Computed values

Q: What does HSE06 hybrid DFT give for C18H14F4I2N4 (C2/m, monoclinic)?
A: The calculated minimum direct energy gap is 3.78 eV, the calculated SOC-corrected band gap is 3.55 eV and the calculated minimum direct band gap with spin-orbit coupling is 3.68 eV.

Task: estimate the r2SCAN meta-GGA result for Sc3CoC4 (Immm, orthorhombic).
Answer: elastic stiffness constant C44 140 GPa, elastic stiffness constant C55 130 GPa and elastic stiffness constant C66 136 GPa

Task: estimate the r2SCAN meta-GGA result for LaAgPb (P6_3mc, hexagonal).
Answer: electric field gradient (EFG) V_zz at lead nuclei 10.2 ×10²¹ V/m² and EFG asymmetry (Pb) 0.00

Task: estimate the r2SCAN meta-GGA result for Sc4SbTe2Se (P2/m, monoclinic).
Answer: Sc 3d PDOS per atom integrated over occupied states 1.9, occupied Sc 3d band centre relative to E_F -2.80 eV, Sb 5s PDOS per atom integrated over occupied states 1.6, occupied Sb 5s band centre relative to E_F -10.24 eV, Sb 5p PDOS per atom integrated over occupied states 4.0 and occupied Sb 5p band centre relative to E_F -3.24 eV